First-principles data

We ran r2SCAN+rVV10 on trimethylgallium adsorbed on a full inhibitor layer of (dimethylamino)trimethylsilane (bound by SiMe3(NMe2) + H* → SiC3H9* + C2H7N; 2.5 per nm²) on amorphous HfO2 with 6.7 OH per nm² (1.19 nm² cell) (remark: one patch of a glass that a learned potential made) and found that its closest Ga···O contact, Ga of the molecule to O of the surface is 2.09 Å, its precursor Ga height above the top non-hydrogen atom of the undisturbed layer is -3.3 Å and its Q_Bader(adsorbate) is -0.06 e.
When the reaction O-[C3H9Si]* + Ta(NtBu)(NMe2)3 → O-Ta(NtBu)(NMe2)2* + [C3H9Si]NMe2 (Ta(NtBu)(NMe2)3 = (tert-butylimido)tris(dimethylamido)tantalum) at a full inhibitor layer of (dimethylamino)trimethylsilane (bound by SiMe3(NMe2) + H* → SiC3H9* + C2H7N; 2.8 per nm²) on amorphous SiO2 with 4.1 OH per nm² (1.45 nm² cell, gas at 10 Pa) is calculated with transition-state theory on optB88-vdW//r2SCAN+rVV10 (remark: not checked against measurements; from a constrained structure, not a true saddle; one patch of a glass that a learned potential made; the slab has a lower form; with estimated vibrations), the log10 of the rate constant from the adsorbed state in s⁻¹ at 250 °C is -13.4.
We ran rev-vdW-DF2//r2SCAN+rVV10 on the reaction Ru(EtCp)2 → C14H17Ru* + H* (by C-H scission; Ru(EtCp)2 = bis(ethylcyclopentadienyl)ruthenium) at a full inhibitor layer of (diethylamino)trimethylsilane (bound by SiMe3(NEt2) → SiC7H18N* + ½ H2; 1.9 per nm²), less one molecule per cell, on clean Ru(0001) (lateral cell area: 1.57 nm²) (remark: not checked against measurements; the inhibitors move aside, over an unknown barrier) and found that its reaction energy to the adsorbed products, relative to the separated reactants is -1.98 eV.
When the reaction [C5H4N]H* + Ru(EtCp)2 → [C5H4N]Ru(EtCp)* + EtCpH (Ru(EtCp)2 = bis(ethylcyclopentadienyl)ruthenium) at a full inhibitor layer of pyridine (bound by pyridine → C5H4N* + H*; 2.0 per nm²), less one molecule per cell, on amorphous MoO3 with 4.1 OH per nm² (a model of molybdenum's native oxide) (1.46 nm² cell, gas at 10 Pa) is calculated with transition-state theory on optB88-vdW//r2SCAN+rVV10 (remark: not checked against measurements; a structure isn't fully relaxed; from a constrained structure, not a true saddle; one patch of a glass that a learned potential made; with estimated vibrations), the log10 of the rate constant from the adsorbed state in s⁻¹ at 250 °C is -15.8.
When the initial uptake of B2H6 with no inhibitor on Si0.5Ge0.5(100)-(2×1) with one H on each dimer atom versus amorphous SiO2 with 4.1 OH per nm² (precursor partial pressure 10 Pa) is calculated with transition-state theory on rev-vdW-DF2//r2SCAN+rVV10 (no better than guessing on published processes) (remark: this method missed its lab check on sticking probabilities; first steps on ideal surfaces, not a film's selectivity; one patch of a glass that a learned potential made; the slab has a lower form; this approach missed its lab check on selectivity; uptake on H-terminated SiGe may be too low), the log10 of the H/SiGe-to-SiO2 uptake rate ratio at 400 °C is -2.3, the log10 of the H/SiGe-to-SiO2 uptake rate ratio at 500 °C is -1.9 and the log10 of the H/SiGe-to-SiO2 uptake rate ratio at 600 °C is -1.5.
We ran transition-state theory on rev-vdW-DF2//r2SCAN+rVV10 on the reaction [C4H9S]* + MoCl5 → Cl* + [C4H9S]MoCl4* at a full inhibitor layer of butanethiol (bound by BuSH → C4H9S* + ½ H2; 5.3 per nm²), less one molecule per cell, on W(110)-(2×1)-O (0.5 ML, threefold hollow sites) (A = 1.70 nm², P = 10 Pa) (remark: not checked against measurements; each molecule is taken to wait as the bound ion; from a constrained structure, not a true saddle; the reference layer relaxed to a lower form; the top may be a constrained point on the way into the layer; with estimated vibrations) and found that its lg(k_rev/s⁻¹), T = 400 °C is 10.8.
We ran r2SCAN+rVV10 on the reaction HfCp(NMe2)3 → C11H22HfN3* + H* (by C-H scission; HfCp(NMe2)3 = (cyclopentadienyl)tris(dimethylamido)hafnium) at a full inhibitor layer of butanoic acid (bound by nPrCOOH → C4H7O2* + ½ H2; 6.1 per nm²), less one molecule per cell, on clean Cu(111) (lateral cell area: 1.48 nm²) (remark: an unconfirmed saddle; the inhibitors move aside, over an unknown barrier) and found that its Bader charge on the reacting Cu atom in the transition state is 0.07 e, its Bader charge on the reacting C atom in the transition state is 0.53 e and its Bader charge on the reacting H atom in the transition state is -0.21 e.
When tris(methylcyclopentadienyl)yttrium adsorbed on a full inhibitor layer of butanethiol (bound by BuSH → C4H9S* + ½ H2; 5.6 per nm²), less one molecule per cell, on pristine (100) surface of TiN (lateral cell area: 1.78 nm²) is calculated with rev-vdW-DF2//r2SCAN+rVV10 (remark: not checked against measurements; its electronic state is in doubt; the reference layer relaxed to a lower form), the molecular adsorption energy (negative if bound) is -0.57 eV.
We ran HSE06-D3(BJ)//r2SCAN+rVV10 on tetrakis(ethylmethylamido)hafnium adsorbed on 2×1 reconstruction of the Si0.5Ge0.5 (100) surface terminated with one hydrogen per dimerized atom (lateral cell area: 1.22 nm²) (remark: not checked against measurements; crowded by its periodic images; one random arrangement of the alloy) and found that its molecular adsorption energy (negative if bound) is -1.03 eV.
When bis(cyclopentadienyl)ruthenium adsorbed on amorphous Si3N4 with 4.3 F and 4.3 NH per nm² (1.16 nm² cell) is calculated with transition-state theory on HSE06-D3(BJ)//r2SCAN+rVV10 (remark: not checked against measurements; one patch of a glass that a learned potential made; the slab has a lower form), the Arrhenius activation energy of molecular desorption at 250 °C is 0.66 eV, the lg(k_des/s⁻¹), molecular desorption, T = 150 °C is 8.5, the lg(k_des/s⁻¹), molecular desorption, T = 250 °C is 10.1, the lg(k_des/s⁻¹), molecular desorption, T = 350 °C is 11.1 and the lg(k_des/s⁻¹), molecular desorption, T = 450 °C is 11.8.
We ran transition-state theory on rev-vdW-DF2//r2SCAN+rVV10 on H2 adsorbed on disordered RuO2 layer on Ru(0001), with 3.8 OH per nm² (a model of ruthenium's native oxide), carrying the product of O-H* + Ru(tmm)(CO)3 → O-Ru(CO)3(tmm·H)* (1.57 nm² cell, gas at 10 Pa) (remark: not checked against measurements; its electronic state is in doubt; one patch of a glass that a learned potential made; the reference surface relaxed to a lower form) and found that its lg θeq for molecular adsorption at 250 °C, with no reactions considered is -8.3.
We ran r2SCAN+rVV10 on the reaction RuCp2 → C10H9Ru* + H* (by C-H scission; RuCp2 = bis(cyclopentadienyl)ruthenium) on pristine (100) surface of TiC (lateral cell area: 1.21 nm²) (remark: this method missed its lab check on barriers) and found that its ΔE‡ (from the adsorbed state) is 0.98 eV and its saddle-point energy relative to the isolated reactants is 0.29 eV.